{"compound": "c-boron nitride", "system": "B-on-N antisite (B_N), charge 0, spin 1, about Cs symmetry, nucleus: B with 3 N at 1.55 to 1.58 Å and 1 B at 1.59 Å, 1.59 Å from the atom with the most spin", "method": "PBEsol on HSE06 geometries", "remark": "the ground state is unsure", "isotropic ¹¹B hyperfine coupling a [MHz]": -4.23, "axial ¹¹B hyperfine coupling b (A∥ = a + 2b) [MHz]": 2.32, "quadrupole coupling eQVzz/h of ¹¹B [MHz]": -2.23, "net spin on the atom (in its Voronoi cell) [electrons]": 0.026}